DFT results

[HSE06 + spin-orbit coupling] HgCdS (50% Hg)/InP heterojunction, strained to InP (110) (remark: this method failed a lab check: barrier for electrons): electron barrier from the first layer into the second = 0.637 eV
[HSE06 + spin-orbit coupling] InP0.8125Sb0.1875/Al0.875Ga0.125Sb on In0.125Al0.875Sb(001): electron barrier from the first layer into the second = 1.03 eV, hole barrier from the first layer into the second = -0.148 eV, theoretical first layer's gap = 0.492 eV, theoretical second layer's gap = 1.38 eV
[HSE06 + spin-orbit coupling] In0.625Ga0.375P/In0.875Al0.125As0.125P0.875 on AlP0.4375Sb0.5625(001): electron barrier from the first layer into the second = -0.00454 eV, hole barrier from the first layer into the second = 0.109 eV, theoretical first layer's gap = 1.40 eV, theoretical second layer's gap = 1.50 eV
[HSE06 + spin-orbit coupling] AlGaSb (56.25% Al)/In₀.₈₁₂₅Al₀.₁₈₇₅As₀.₆₈₇₅Sb₀.₃₁₂₅ heterojunction, strained to Al₀.₅₆₂₅Ga₀.₄₃₇₅Sb (001): electron barrier from the first layer into the second = -0.977 eV, hole barrier from the first layer into the second = 0.157 eV, theoretical first layer's gap = 1.24 eV, theoretical second layer's gap = 0.419 eV
[HSE06 + spin-orbit coupling] InGaAs (31.25% In)/In₀.₁₈₇₅Al₀.₈₁₂₅As₀.₆₂₅Sb₀.₃₇₅ heterojunction, strained to InP (001): electron barrier from the first layer into the second = 0.947 eV, hole barrier from the first layer into the second = 0.0503 eV, theoretical first layer's gap = 0.589 eV, theoretical second layer's gap = 1.59 eV
[HSE06 + spin-orbit coupling] In₀.₁₈₇₅Al₀.₁₂₅Ga₀.₆₈₇₅As/In₀.₆₂₅Al₀.₃₇₅As₀.₄₃₇₅P₀.₅₆₂₅ heterojunction, strained to In₀.₆₂₅Al₀.₃₇₅As (001): electron barrier from the first layer into the second = 0.386 eV, hole barrier from the first layer into the second = 0.412 eV, theoretical first layer's gap = 0.707 eV, theoretical second layer's gap = 1.51 eV
[HSE06 + spin-orbit coupling] Ge/Si₀.₇₁₈₇₅Ge₀.₁₈₇₅Sn₀.₀₉₃₇₅ heterojunction, strained to Ge (110): electron barrier from the first layer into the second = -0.244 eV, hole barrier from the first layer into the second = 0.352 eV, theoretical first layer's gap = 0.716 eV, theoretical second layer's gap = 0.824 eV
[HSE06 + spin-orbit coupling] InAs₀.₇₅P₀.₀₆₂₅Sb₀.₁₈₇₅/ZnTe heterojunction, strained to ZnTe (110) (remark: this method failed a lab check: barrier for electrons): electron barrier from the first layer into the second = 1.46 eV
[HSE06 + spin-orbit coupling] GaAsSb (87.5% Sb)/Al₀.₂₅Ga₀.₇₅As₀.₂₅Sb₀.₇₅ heterojunction, strained to AlSb (001): electron barrier from the first layer into the second = 0.122 eV, hole barrier from the first layer into the second = 0.148 eV, theoretical first layer's gap = 0.310 eV, theoretical second layer's gap = 0.580 eV
[HSE06 + spin-orbit coupling] Si0.9375Sn0.0625/Si on Si0.3125Ge0.6875(001): electron barrier from the first layer into the second = -0.141 eV, hole barrier from the first layer into the second = 0.0660 eV, theoretical first layer's gap = 0.744 eV, theoretical second layer's gap = 0.669 eV
[HSE06 + spin-orbit coupling] GaSb/AlGaSb (62.5% Al) heterojunction, strained to GaSb (001): electron barrier from the first layer into the second = 0.436 eV, hole barrier from the first layer into the second = 0.277 eV, theoretical first layer's gap = 0.589 eV, theoretical second layer's gap = 1.30 eV
[a dielectric-dependent hybrid + spin-orbit coupling] BiGaO3/KTaO3 on SrTiO3(001) (remark: this method failed a lab check: barrier for electrons): electron barrier from the first layer into the second = -0.277 eV